DFT results

## SrMg4Sn3 (P4/mmm)
r²SCAN results
density of electronic states at εF: 0.11 per eV per atom